crystal & functional & remark & adsorption energy at the step's foot, from the free atom (negative if bound) [eV] \\
\hline
isolated Ir adatom at an Sn-alloyed A-type step edge on Ir(111) (Sn in alternate edge sites) & PBEsol & the same calculation in r2SCAN+rVV10 missed its lab check on metal adatoms; the adatom is metastable, as it's lower once it enters or rearranges the surface; the added element's arrangement is assumed & -7.526 \\
isolated Rh adatom at an Bi-alloyed A-type step edge on Rh(111) (Bi in alternate edge sites) & RPBE & the same calculation in r2SCAN+rVV10 missed its lab check on metal adatoms; the adatom is metastable, as it's lower once it enters or rearranges the surface; the added element's arrangement is assumed & -4.380 \\
one adsorbed Cu atom at a B-type step (triangular microfacet) of Cu(111) with an alternating Cu–In step edge & PBEsol & the same calculation in r2SCAN+rVV10 missed its lab check on metal adatoms; the adatom is metastable, as it's lower once it enters or rearranges the surface; the added element's arrangement is assumed & -3.723 \\